r2SCAN+rVV10 predicts that a shorted capacitor of wurtzite Al0.75Sc0.25N (0001) between V(110) electrodes (8 cation planes thick, ordered alloy with zigzag chains of the rarer cation, bcc V strained to fit the film, single domain, at the interface that the polarization points toward) (remark: not checked against measurements; the electrode is strained by up to 5.3%; an interface reacted) has an interfacial N–V contact density (N in the film, V in the electrode) of 15.3 per nm², a min. contact length (film N to electrode V) of 1.94 Å, a mean interfacial bond length between film N and electrode V of 2.06 Å, an interfacial Al–V contact density (Al in the film, V in the electrode) of 26.5 per nm², a min. contact length (film Al to electrode V) of 2.62 Å and a mean interfacial bond length between film Al and electrode V of 2.82 Å.